Simulation summary

- tetragonal IrLaSi3 (I4mm), face: (1 1 0), rich: Si: r²SCAN surface energy of the most stable (110) termination in the Si-rich limit 1.11 J/m2, electron work function of the energetically most favourable (110) termination at the silicon-rich extreme 4.56 eV